Calculated properties

With HSE06, we obtain for tetragonal VPd (P4/nmm) (at the lattice parameters of TaPd) a density of states N(E) averaged over approximately E_F ± 0.2 eV of 0.794 states/eV per atom.

With HSE06, we obtain for W4CuGa (I422) a theoretical band gap E_g of 0.00 eV.

With PBEsol, we obtain for orthorhombic Sr2Ru4Si2AsP (Amm2) a mean atomic volume of 17.7 Å3/atom.

With HSE06, we obtain for rhombohedral CoAuAg2 (R3m) a net spin moment of 0.49 μ_B/atom.